At the r2SCAN+rVV10 level, La₃BiSb₂ [Immm] shows a DOS at the Fermi level of 0.076 per eV per atom.
According to r²SCAN, SrGa3 [P63/mmc] has a DOS at the Fermi level of 0.48 per eV per atom.
At the r²SCAN level, Co₂NbGa [P6₃/mmc] shows a per-atom electron population of the occupied Co(3d) states of 7.8, a band center ε_3d − EF of occupied Co states of -2.41 eV, a per-atom electron population of the occupied Nb(4d) states of 4.3, a band center ε_4d − EF of occupied Nb states of -2.54 eV, a per-atom electron population of the occupied Ga(4s) states of 1.2 and a band center ε_4s − EF of occupied Ga states of -7.34 eV.
At the r2SCAN+rVV10 level, NiNSe [P21/c] shows an absolute value of the nuclear quadrupole coupling constant of nitrogen of 5.64 MHz, a highest N NQR frequency of 4.23 MHz, an electric field gradient Vzz at Se of -4.26 ×10²¹ V/m² and an EFG asymmetry (Se) of 0.03.
According to r2SCAN+U+rVV10, (NH4)2Cu(PO3F)2·2H2O [C2/m] has a ⟨μ_spin(Cu)⟩ including induced moments of 1 μ_B.
At the r²SCAN level, YbRe₂ [P6₃/mmc] shows a resistivity × MFP, worst axis of 13.9 ×10⁻¹⁶ Ω m².
According to r2SCAN+rVV10, C12H11Cl2N5O2 [P-1] has an average electron effective mass of 13.00 mₑ.
According to r²SCAN, FePt₉Zn₂ [P4/mmm] has a shear modulus of 81.8 GPa, a Young modulus of 220 GPa, a Poisson's ratio ν of 0.35, a density of 18.3 g/cm3, a bulk modulus (K) of 240 GPa and a universal anisotropy of 0.45.